Computed values

a mean-field microkinetic model on rev-vdW-DF2 (worse than guessing on published processes) gives a Ni(PF<sub>3</sub>)<sub>4</sub>/purge/Si<sub>2</sub>H<sub>6</sub>/purge thermal ALD cycle for Ni<sub>2</sub>Si on δ-Ni<sub>2</sub>Si(100) (Ni-terminated, axes ordered b < a < c) (doses: 10 Pa for 2 s then 100 Pa for 10 s, with 5 s purges) (remark: this model missed its lab check; growth from the precursor alone may be false; saturation is unsure, as dense layers rebuild the surface; unlimited, CVD-like growth from an endless supply of gas, off the film's composition; not yet steady) a net number of Ni atoms deposited per unit area per cycle at 100 °C of 0.39 atoms/nm² and a net number of Si atoms deposited per unit area per cycle at 100 °C of 0.78 atoms/nm². a mean-field microkinetic model on r2SCAN+rVV10//rev-vdW-DF2 (worse than guessing on published processes) predicts that the thermal ALD cycle Ni(CH<sub>2</sub>CHCH<sub>2</sub>)<sub>2</sub> → purge → SiH<sub>4</sub> → purge → H<sub>2</sub> → purge for NiSi on the Ni/Si-terminated (111) surface of NiSi (doses: 10 Pa for 2 s then 100 Pa for 10 s then 100 Pa for 10 s, with 5 s purges) (remark: this model missed its lab check; growth from the precursor alone may be false; the model has no sink for the precursor's carbon, so any that stays limits growth; unlimited, CVD-like growth from an endless supply of gas, off the film's composition, with solid C favoured; the amount may depend on the film's assumed reach) has a net number of Ni atoms deposited per unit area per cycle at 400 °C of 48 atoms/nm² and a net number of Si atoms deposited per unit area per cycle at 400 °C of 95 atoms/nm².